Calculated properties

- m-HfO2, interstitial carbon atom, spin-polarized, total moment 1 μB at charge state +3 and 0 μB at charge state +2, not the lowest-energy structure but a metastable one at charge state +3: HSE06 hybrid DFT (remark: one charge is never the lowest (negative U); the host also self-traps holes; such energies were too low in their lab check) E_opt (vertical), hole photoionization to the valence band from charge +3 2.44 eV
- baddeleyite (ZrO2), interstitial fluorine atom, spin-polarized, total moment 2 μB at charge state +1 and 1 μB at charge state 0, not the lowest-energy structure but a metastable one at charge state 0: HSE06 hybrid DFT (remark: the same atoms are lower as another defect; the host also self-traps holes; such energies were too low in their lab check) E_opt (vertical), hole photoionization to the valence band from charge +1 2.22 eV
- diamond cubic Si (space group Fd-3m), N on Si's site next to a vacancy of Si, net spin 1 μB at charge 0 and 0 μB at charge -1: HISS (remark: the spin is unsure; such values missed their lab check) E_abs for electron photoemission to the conduction band from q = -1 (vertical) 0.67 eV, classical (Franck-Condon) emission energy for radiative hole capture at charge -1 0.75 eV, E_opt (vertical), hole photoionization to the valence band from charge 0 1.39 eV
- InGaZnO4 (space group P2/m), Os on Ga's site, with its cations ordered, net spin 1 μB at charge +2 and 0 μB at charge +1: r2SCAN meta-GGA (remark: the spin is unsure; such energies were too low in their lab check) E_abs for electron photoemission to the conduction band from q = +1 (vertical) 1.35 eV, classical (Franck-Condon) emission energy for radiative hole capture at charge +1 0.44 eV
- α-Al2O3 (space group R-3c), Hf on Al's site, net spin 1 μB at charge 0 and 0 μB at charge -1: HISS (remark: a lower electronic state was found; such values missed their lab check) E_abs for electron photoemission to the conduction band from q = -1 (vertical) 3.79 eV, classical (Franck-Condon) emission energy for radiative hole capture at charge -1 5.66 eV
- ordered Hf0.5Zr0.5O2 (space group Pc), interstitial hydrogen atom, μ_tot(q = +1) = 0 μB, μ_tot(q = 0) = 1 μB: HSE06 hybrid DFT (remark: one charge is never the lowest (negative U); such energies were too low in their lab check) E_abs for electron photoemission to the conduction band from q = 0 (vertical) 1.56 eV
- 4H-SiC, silicon self-interstitial, spin-polarized, total moment 0 μB at charge state +4 and 1 μB at charge state +3, not the lowest-energy structure but a metastable one at charge state +3: HSE06 hybrid DFT (remark: one charge is never the lowest (negative U); an unsure charge correction; such energies were too low in their lab check) E_abs for electron photoemission to the conduction band from q = +3 (vertical) 1.63 eV, classical (Franck-Condon) emission energy for radiative hole capture at charge +3 1.51 eV
- beta-Si3N4 (space group P63/m), carbon incorporated on the silicon sublattice adjacent to an interstitial hydrogen atom, μ_tot(q = -1) = 0 μB, μ_tot(q = -2) = 1 μB: HISS (remark: it has rearranged away from the named sites; one charge is never the lowest (negative U); such values missed their lab check) E_abs for electron photoemission to the conduction band from q = -2 (vertical) 3.47 eV, classical (Franck-Condon) emission energy for radiative hole capture at charge -2 3.16 eV
- alpha-quartz SiO2 (space group P3221), silicon vacancy, μ_tot(q = -2) = 0 μB, μ_tot(q = -3) = 1 μB: DD-r²SCAN (remark: a lower electronic state was found; an unsure charge correction; such values missed their lab check) E_abs for electron photoemission to the conduction band from q = -3 (vertical) 8.51 eV, classical (Franck-Condon) emission energy for radiative hole capture at charge -3 2.07 eV
- alpha-GaN, gallium self-interstitial, μ_tot(q = +3) = 0 μB, μ_tot(q = +2) = 1 μB: DD-r²SCAN (remark: such values missed their lab check) E_abs for electron photoemission to the conduction band from q = +2 (vertical) 2.36 eV, classical (Franck-Condon) emission energy for radiative hole capture at charge +2 1.33 eV
- bixbyite In2O3, iron incorporated on the indium sublattice, on In bonded to 6 O at 2.18 Å on average, magnetization 3 μB per cell at charge +2 and 4 μB per cell at charge +1, not the lowest-energy form at charge +1: HISS (remark: a lower electronic state was found; the host also self-traps holes; such values missed their lab check) E_opt (vertical), hole photoionization to the valence band from charge +2 1.63 eV
- zinc-blende GaAs (space group F-43m), vacancy of As, net spin 0 μB at charge +1 and 1 μB at charge 0: r2SCAN meta-GGA (remark: one charge is never the lowest (negative U); such energies were too low in their lab check) E_abs for electron photoemission to the conduction band from q = 0 (vertical) 0.66 eV, classical (Franck-Condon) emission energy for radiative hole capture at charge 0 0.29 eV
- zinc-blende Si0.5Ge0.5 (space group F-43m), tungsten incorporated on the silicon sublattice, atomically ordered alloy, net magnetization 2 μB/cell (q = 0), 1 μB/cell (q = -1): HSE06 hybrid DFT (remark: the same atoms are lower as another defect; the spin is unsure; such energies were too low in their lab check) E_abs for electron photoemission to the conduction band from q = -1 (vertical) 0.08 eV, classical (Franck-Condon) emission energy for radiative hole capture at charge -1 1.01 eV
- β-Ga2O3 (space group C2/m), Tc on Ga's site, on the Ga site with 6 O neighbours at a mean 2.00 Å, net spin 1 μB at charge +3 and 2 μB at charge +2, in a metastable form at charge +3: HSE06 hybrid DFT (remark: the host also self-traps holes; such energies were too low in their lab check) E_opt (vertical), hole photoionization to the valence band from charge +3 1.21 eV